Calculated properties

[HSE06] β-silicon nitride, complex formed by N-site C and interstitial O, most favourable atomic arrangement for each defect charge (remark: the supercell may bias an open shell's anisotropy; its two charges lie on unlike sites or axes; not checked against measurements): Fermi level above E_V at which the stable charge state changes between +1 and 0, for a hydrostatic volume change of -1.5% = 1.066 eV, thermodynamic transition level ε(+1/0) relative to the valence band maximum under -2% biaxial strain in the (001) plane = 0.583 eV, ε(+1/0) − E_VBM for the lowest-energy orientation under [100] uniaxial stress at -1% strain = 1.152 eV, ε(+1/0) − E_VBM for the lowest-energy orientation under [100] uniaxial stress at +1% strain = 1.360 eV
[r2SCAN+rVV10] F-Si(100) surface (2×1, 1 F on each dimer atom), etch step (*Si)2(*SiF)Si• + CF3I(g) → (*Si)2(*SiF)SiI + CF3(g) (the dangling bond taking I from CF3I), simulation box with 1.18 nm² in-plane area: newly formed Si–I bond distance in the product state = 2.45 angstrom
[r²SCAN] Cl at the Cu(111)/bcc Ta(110) coincidence interface, substituting on the most open Cu site, one solute atom per 0.78 nm², matched at 14:10 surface cells, rotated by 10.2°, Ta strained by 3.1% and -2.7% (remark: not checked against measurements; an idealized interface, with no sites tried inside the Ta): dopant or impurity segregation energy, bulk Cu substitutional site as zero (negative if trapped) = -1.01 eV
[r2SCAN + T-matrix and Boltzmann transport] 4H-silicon carbide, Si-site Pt, 4H phase, 1×10²⁰ cm⁻³ defects on Si h sites, charge state +2, at 300 K, within the RTA, without free-carrier scattering (remark: this method missed its lab check on dopants that give free carriers; the defect's scattering is probably a little low): cut-off frequency below which phonon modes account for 50% of the lattice heat conduction = 6.1 THz, mean free path below which phonons carry 50% of the heat = 95 nm
[ωB97X-D3(BJ)] gaseous SbPhCl2⁺, doublet, cation of: dichloro(phenyl)antimony: Hirshfeld charge q(Sb) = 0.69 e, Hirshfeld charge on the phenyl ligand = 0.32 e, per-atom Cl Hirshfeld charge = 0.00 e, Hirshfeld ρ_s(Sb) = 0.46, Hirshfeld spin population on the phenyl ligand = 0.30, per-atom Cl Hirshfeld spin population = 0.12
[PBEsol] hcp Co (space group P63/mmc), Ge migration by the vacancy mechanism, path: the lowest for long-range travel, on Co's site, paired with a vacancy of Co: migration energy barrier = 1.13 eV
[rev-vdW-DF2 on r2SCAN+rVV10 geometries] a-SiCN:H with 39 at.% H (modeled as Si36N22C28H54), reaction Si-H + CH3OH → Si-OCH3 + H2 of one molecule with one Si-H bond, at a 1.49 Å scissile bond chosen as representative, where the attacked silicon has 1 H, 2 N and 1 C ligands and the leaving hydrogen binds 1 Si (remark: not checked against measurements; the glass is a bond-switching model): pre-reactive complex energy relative to the separated reactants (free molecule and empty glass) = -0.50 eV
[r2SCAN on r2SCAN+rVV10 geometries] bare (111)-oriented rhodium surface, C atom (bonded to O and Co, and to Rh of the surface; one of 2 alike) of intact adsorbed CoCp(CO)2, adsorbate coverage of 1.01 per nm² (remark: at best metastable, as a reacted form is lower): atoms-in-molecules (AIM) charge on C in the ground state = 0.85 e, Bader atomic charge q(C) in the core-hole final state, hole charge counted = 0.14 e, number of electrons gained by the adsorbate on core-hole formation from Bader analysis, which overestimates the charge transfer = 1.05
[HSE06+rVV10 on r2SCAN+rVV10 geometries] one W atom on free-standing monolayer 1H-MoS2 with a vacancy of one Mo and three of its S neighbours (cut from the upper face) (remark: the same calculation in r2SCAN+rVV10 missed its lab check): E_bind at the most favourable binding site, free-atom reference, positive when bound = 9.09 eV, saddle-point energy for permeation relative to the free atom = -8.49 eV, ΔE at the most stable site, relative to an adatom on the defect-free sheet = -7.25 eV, E_TS for penetration vs. adatom on the pristine sheet = -6.66 eV
[PBE0-D3(BJ) on r2SCAN+rVV10 geometries] amorphous organosilicate dielectric (SiCOH) with a CH2 bridge fraction of 0.25 (model composition Si32C16O48H32), reaction Si-O + HF → Si-F + H-O of one molecule with one Si-O bond, scissile bond of 1.62 Å chosen to give a low-energy product, attacked Si center 4-fold coordinated by O, departing O 2-fold by Si with a bond angle of 162° (remark: barely checked against measurements; the glass is a bond-switching model; probably about 0.2 eV too low, to judge by coupled cluster on molecules): E_TS (vs. free gas + empty glass) = 0.80 eV, E_a (from the molecule's lowest state next to the bond) = 1.06 eV
[LC-ωPBE-D3(BJ)/SMD//B3LYP-D4] the aqueous cleavage of the Hf-N bond of Hf(OH)3-NHHf(OH)3 (a cluster model of the oxidised surface of a nitride of Hf) by H2O2 (keeping its O-O bond), 3 further explicit waters, etchant at 1 mol/L, a path on which the metal first binds the new group (remark: this method missed its lab check; the metal has fewer neighbors than in many solids, so may react far more easily than its film; the metal may hold too few waters; ωB97M-V's barriers on metals are below measured ones; forms with a further bridge, which can be much lower, were left out): free energy of activation ΔG_act (25 °C, max. rise from reactants or any prior minimum) = 63.0 kJ/mol, log10 of the Eyring rate constant per bond (s⁻¹) at 25 °C and 1 M etchant = 1.8
[PBEsol on r2SCAN geometries] AlN (space group P63mc), I1 stacking fault on (0001), with 2×10²⁰ free electrons per cm³ (remark: not checked against measurements): planar fault energy = 84.9 mJ/m²
[r²SCAN] gallium nitride, interstitial Ti diffusion, path: the lowest for long-range travel within one plane, charge +3 (remark: the supercell may bias an open shell's anisotropy; not checked against measurements): biaxial strain sensitivity of the activation energy for migration, (001) plane, tension positive = -45 meV/%, (∂E_m/∂ε)_min over orientations, uniaxial stress along [100], tension positive = -107 meV/%, maximum strain derivative of the migration barrier over orientations, uniaxial stress along [100] (tensile strain positive) = 60 meV/%
[r²SCAN] am-InGaZnO4, O atom (bonded to 3 In and 1 Zn; 3.64 Å from the defect) at interstitial H (charge -1; as a hydroxyl; nearest metals Ga at 2.7 Å, In at 2.8 Å, In at 2.8 Å, Zn at 2.9 Å and In at 2.9 Å) (remark: such values missed their lab check; a learned potential made the glass; it may ionize in a larger cell; metals trap two of the electrons, and in HSE06 such forms are almost never as stable as charge +1): oxygen-17 quadrupolar coupling C_Q = 2.15 MHz, quadrupolar asymmetry parameter η_Q = 0.56
[harmonic transition-state theory on rev-vdW-DF2] H transfer to the surface, SiH2OC(CF3)(CHC(CF3)(O))* → SiHOC(CF3)(CHC(CF3)(O))* + H*, on Ir(111) (remark: this method missed its lab check on barriers; no saddle was found on the path): log10 of the reverse rate constant in s⁻¹ at 300 °C, per site at unit coverages = 4.5
[optB88-vdW//rev-vdW-DF2] the reaction N2O* → NO* + N* on Cu(111) (remark: the same calculation in rev-vdW-DF2 missed its lab check): E_a from the adsorbed reactant = 1.41 eV, TS energy vs. gas-phase reactant = 1.20 eV
[rev-vdW-DF2//r2SCAN+rVV10] clean TiN (100) facet, reaction [CH3O]* + Ru(PhEt)(Et-chd) → [CH3O]Ru(PhEt)* + Et-chd (Ru(PhEt)(Et-chd) = (1-ethyl-1,4-cyclohexadiene)(ethylbenzene)ruthenium) at a full inhibitor layer of trimethoxy(propyl)silane (bound by Si(nPr)(OMe)3 → SiC5H13O2* + CH3O*; 1.7 per nm²), less one molecule per cell,, 1.78 nm² of surface per supercell (remark: not checked against measurements; the separated products may be too high): reaction energy between isolated reactants and isolated products = 2.30 eV
[PBEsol] Cu segregated to the coincidence interface between Mo(110) and Ru(0001), one solute atom per 1.05 nm², with Ru strained 3% and 0.9% to fit a 15:16 surface-cell match at 24.7° rotation (remark: not checked against measurements; an idealized interface, with no sites tried inside the Ru): solute binding energy at the most stable site relative to a substitutional site in bulk Mo, negative if bound = -0.61 eV
[ωB97X-D3(BJ)] the gas-phase abstraction Pt(MeCp)(CH3)3 + Cl → Pt(MeCp)(CH2)(CH3)2 + HCl: q_Pt (Hirshfeld, product 1) = 0.49 e, length of the newly formed Cl–H bond in the second product = 1.28 angstrom, Mayer bond order (MBO) of the newly formed Cl–H bond in the second product = 0.99, partial atomic charge of chlorine in the second product (Hirshfeld method) = -0.13 e
[HSE06] O-vacancy defect near the interface of an amorphous ZrO2 film on amorphous Al2O3, at a depth of 5.7 Å in amorphous ZrO2 from interface 1, 3-fold coordinated by Zr (remark: one site in one model; shallow levels aren't counted; a lower structure may be missing): preferred charge state for a Fermi level at the valence band top of amorphous ZrO2 = 2 e, q(E_F = E_CBM), a-ZrO2 = 0.00 e
[rev-vdW-DF2//r2SCAN+rVV10] Ru (0001), bare, reaction [C5H7O2]* + Ru(chd)(CO)3 → [C5H7O2]Ru(chd)(CO)2* + CO (Ru(chd)(CO)3 = tricarbonyl(1,3-cyclohexadiene)ruthenium) at a full inhibitor layer of acetylacetone (enol) (bound by Hacac → C5H7O2* + ½ H2; 2.5 per nm²), less one molecule per cell,, 1.57 nm² of surface per supercell (remark: not checked against measurements): energy change of reaction from isolated reactants to adsorbed products = -1.00 eV, reaction energy between isolated reactants and isolated products = 0.81 eV
[r2SCAN+rVV10] isolated Fe atom on defective free-standing ML 1T-HfSe2 (one V_Se, upper Se sublayer), at its adsorption site for approach from above (remark: this method missed its lab check): out-of-plane position relative to the sheet centre plane = 1.79 angstrom
[PBEsol ΔSCF on r2SCAN+rVV10 geometries] Mo(110) surface with a 1/2 ML (2×1) oxygen overlayer in threefold sites, surface Mo atom (bonded to H, O and 10 Mo, and to Si of the adsorbate; 1.0 Å below the adsorbate-free surface's top heavy atom; one of 2 alike) beside intact adsorbed Si2H6, adsorbate coverage of 0.89 per nm² (remark: its lab check passed, but had no case like this; partly dissociated, with a bond stretched by over 18%): E_B(Mo 3d5/2) (E_F = 0, calibrated to one experimental line) = 227.94 eV, binding energy offset of the molybdenum 3d5/2 photoemission peak from the substrate's own peak = 0.04 eV
[transition-state theory on optB88-vdW//r2SCAN+rVV10] SiOCH, modeled as methylated amorphous SiO2 with 2.8 Si-CH3 and 1.4 OH per nm², reaction C2H3O2* + H2 → AcOH + H* at a full inhibitor layer of acetic acid (bound by AcOH + OH* → C2H3O2* + H2O; 0.7 per nm²), 1.45 nm² periodic slab, gas held at 10 Pa (remark: r2SCAN+rVV10 missed its lab check on layers' densities and losses; one patch of a glass that a learned potential made; the slab may have a lower form): Arrhenius activation energy referenced to the adsorbed state at 250 °C = 1.54 eV, log10 of the forward rate constant from the adsorbed state (s⁻¹) at 250 °C = -5.2, log10 k_r (reverse reaction, k_r in s⁻¹) at 250 °C = 3.9, Arrhenius activation energy of the gaseous product's desorption step, 250 °C = 0.44 eV, lg(k_des/s⁻¹) for gaseous product desorption, T = 250 °C = 11.8, log10 γ (γ = reaction probability per collision) at 250 °C = -17.5